Computed values

CoCuH6K2 [P-3m1]; r2SCAN; calculated band-gap energy: 1.51 eV
AuS2Sr [C2/m]; LC-ωPBE; calculated band-gap energy: 6.12 eV